Computed values

With r2SCAN+rVV10, we obtain for the (001) surface of LuSeCl [Pmmn] a γ$_{surf}$ of 0.1 J/m2.
Calculations on the (001) surface of BaNiC [Pnma] with r²SCAN yield a γ$_{surf}$ of 0.7 J/m2.
With r2SCAN+rVV10, we obtain for the (0001) surface of K$_2$BaO$_2$ [R$\bar{3}$m] a γ$_{surf}$ of 0.1 J/m2.
Calculations on the (001) surface of LiRu$_2$Ge$_2$ [Amm2] with r²SCAN yield a γ$_{surf}$ of 0.6 J/m2.